DFT results

Task: estimate the r²SCAN result for a neutral Ti monovacancy (V$_\text{Ti}$) in TiGaF$_{6}$ (#148) (pure-element reservoirs, 32-atom supercell) (remark: doubtful: the reference from which the result counts may be unsound).
Answer: energy of formation 6.88 eV

Task: estimate the HSE result for Se-site Br (Br$_\text{Se}$) in BaAg$_{2}$SiS$_{3}$Se (#8) (1 out of 4).
Answer: theoretical maximum bandgap in the neighbourhood of the Fermi energy 1.440 eV and theoretical HOMO-LUMO gap 0.000 eV

Task: estimate the optB88-vdW result for the (100) surface of In$_{2}$GaAl$_{2}$As$_{5}$ (#5) (9.2 Å thick layer).
Answer: E$_{vac}$ − E$_{VBM}$ 4.63 eV

Q: What does r²SCAN give for the (100) surface of Co$_{2}$Ni$_{3}$Al$_{2}$ (#12) (7.5 Å thick layer)?
A: The theoretical band gap is 0.00 eV.

Q: What does r2SCAN+rVV10 give for the (100) surface of Fe$_{3}$Pt$_{4}$Ni$_{2}$ (#12) (15.7 Å thick layer) (remark: doubtful: the result may have an error that comes from the set-up or the analysis)?
A: The largest local magnetic moment (spin contribution) is 3.389 μ_B.

Q: What does DD-r2SCANH give for a neutral O monovacancy (V$_\text{O}$) in ThOHCl (#166) (cell size N$_{atoms}$ = 32)?
A: The theoretical maximum bandgap in the neighbourhood of the Fermi energy is 3.520 eV and the theoretical HOMO-LUMO gap is 2.188 eV.

Q: What does SG4 give for TaNb2W3C3 (P3m1)?
A: The near-Fermi-level density of states (DOS, window half-width ≈ 0.4 eV) is 0.360 states/eV per atom.

Q: What does r2SCAN+rVV10 give for Zr substituting for Ti in TiRhCo4 (F-43m) (1 in 4) (remark: doubtful)?
A: The near-Fermi-level density of states (DOS, window half-width ≈ 0.4 eV) is 0.945 states/eV per atom, the spin polarisation in the vicinity of the Fermi level is -56.76 %, the total spin moment per cell is 27.32 μ_B and the largest local magnetic moment (spin contribution) is 1.866 μ_B.

Q: What does GGA-PBEsol give for Al-site Ga (Ga$_\text{Al}$) (12-fold site) in Y$_{2}$PdCuAl$_{4}$ (#38) (1 out of 16)?
A: The near-Fermi-level density of states (DOS, window half-width ≈ 0.4 eV) is 0.351 states/eV per atom.

Q: What does v2-sregTM give for Ir5Rh4Co (P4/mmm)?
A: The near-Fermi-level density of states (DOS, window half-width ≈ 0.4 eV) is 1.196 states/eV per atom, the spin polarisation in the vicinity of the Fermi level is -1.64 % and the largest local magnetic moment (spin contribution) is 1.424 μ_B.

Q: What does GGA-PBEsol give for neutral Ar at an interstitial site (Ar$_\text{i}$) in LaIr$_{6}$Sn$_{4}$ (#187) (cell size N$_{atoms}$ = 33)?
A: The near-Fermi-level density of states (DOS, window half-width ≈ 0.4 eV) is 0.506 states/eV per atom.

Q: What does GGA-PBEsol give for the (100) surface of PtSnSe (Pca21) (12.5 Å film)?
A: The surface energy σ is 1.06 J/m².

Task: estimate the GGA-PBEsol result for the (100) surface of Y2Sc3GaN6 (C2/m) (13.7 Å film).
Answer: E$_{vac}$ − E$_{VBM}$ 3.03 eV

Q: What does GGA-PBEsol give for the (100) surface of LaRu$_{2}$GeP (#107) (6.2 Å thick layer)?
A: The near-Fermi-level density of states (DOS, window half-width ≈ 0.2 eV) is 0.839 states/eV per atom.

Task: estimate the HSE result for a neutral Hf vacancy (6-fold site) in Hf3SnN2 (P63/mmc) (36-atom cell).
Answer: near-Fermi-level density of states (DOS, window half-width ≈ 0.4 eV) 0.247 states/eV per atom

Q: What does GGA-PBEsol give for Ru2Rh (P-3m1)?
A: The near-Fermi-level density of states (DOS, window half-width ≈ 0.2 eV) is 0.975 states/eV per atom.

Task: estimate the r2SCAN+D3(BJ) result for a sheet of BiRhBr6 (C2) (2 layers).
Answer: electron affinity χ 4.91 eV

Q: What does vdW-DF2 give for Ra$_{3}$Mg$_{2}$Sb$_{4}$ (#12)?
A: The theoretical HOMO-LUMO gap is 0.000 eV.

Task: estimate the HSE result for TiPt2Cu (P4/mmm) (remark: doubtful: it includes the strain energy of another functional's geometry).
Answer: E$_{form}$ -0.84 eV atom⁻¹

Q: What does GGA-PBEsol give for a neutral Au monovacancy (V$_\text{Au}$) in CsRbAuP (#38) (cell size N$_{atoms}$ = 32) (remark: doubtful: the moment doesn't fit the electron count, so bands are partly filled on this k-mesh)?
A: The total spin moment per cell is 0.731 μ_B and the largest local magnetic moment (spin contribution) is 0.131 μ_B.

Task: estimate the optB86b-vdW result for Se-site S (S$_\text{Se}$) (site 2 of 2) in MgSe (#59) (4.17% S substitution).
Answer: theoretical maximum bandgap in the neighbourhood of the Fermi energy 2.558 eV and theoretical HOMO-LUMO gap 2.558 eV
As measured, undoped MgSe (zinc blende, F-43m) has a band gap of 4.05 eV (300 K).

Q: What does HSE give for the (11-20) surface of InAl$_{3}$N$_{2}$P$_{2}$ (#156) (8.8 Å thick layer)?
A: The electron affinity χ is 3.89 eV.

Task: estimate the HSEsol result for the (11-20) surface of Sr2ScBiO6 (R-3) (8.7 Å film).
Answer: theoretical band gap 2.73 eV

Task: estimate the r²SCAN result for the (110) surface of Sc4AuGa3 (P4/mmm) (4.7 Å film).
Answer: surface energy σ 1.27 J/m²